Calculated properties

With DFT (PBEsol), we obtain for diffusion of the Si self-interstitial along the (101) twin boundary in C54 TiSi2 (with a the shortest axis and c the longest) (remark: not checked against measurements) a segregation energy from the same defect in bulk TiSi2 (negative if bound) of 0.30 eV.